Simulation summary

When N2O* dissociation to NO* + N* on O/Rh(111) with 9.9 O atoms/nm² (simulation cell of 1.01 nm² in the surface plane) is calculated with RPBE//rev-vdW-DF2 (remark: the barrier may be far too high, as the path may not begin at the reactant's lowest pose; the layer rearranges into a higher form than its reference, and a lower one may exist; the search may have missed a lower arrangement of the layer; the saddle is mainly another motion than the bond's breaking; the reactant is unbound in this method, so this means little), the activation barrier from the adsorbed reactant is 1.83 eV.
We ran r2SCAN+rVV10//rev-vdW-DF2 on the formation of 2 O* from surface-bound O2 on the (0001) facet of Ru with CO already adsorbed at an areal density of 9.8 nm⁻² (simulation cell of 1.02 nm² in the surface plane) (remark: the same calculation in rev-vdW-DF2 missed its lab check on clean surfaces' barriers) and found that its activation barrier from the adsorbed reactant is 0.15 eV and its reverse activation barrier from the separately adsorbed products is 3.59 eV.
When the reaction (CH3)3CNH2* → CH3C(CH2)(CH3)NH2* + H* on Ir(111) precovered with 1.9 hfac per nm² (1.61 nm² cell, hfac: hexafluoroacetylacetonate) is calculated with rev-vdW-DF2 (remark: this method missed its lab check on clean surfaces' barriers), the activation barrier from the adsorbed reactant is 0.59 eV.